1. amorphous InGaZnO4 of low density (4.75 g/cm³), O atom (bonded to 2 In, 1 Ga and 1 Zn; 2.81 Å from the defect) at interstitial H (charge -1; as H on metal; nearest metals Ga at 1.6 Å, In at 2.9 Å, Zn at 2.9 Å, In at 3.1 Å and Zn at 3.1 Å): r²SCAN (remark: such values missed their lab check; a learned potential made the glass; the structure isn't a minimum in HSE06; usually not the lowest form at this charge; includes a lasting rearrangement of the glass; the sign means little, as η is near 1) nuclear quadrupole coupling constant C_Q of ¹⁷O -2.75 MHz, ηQ 0.94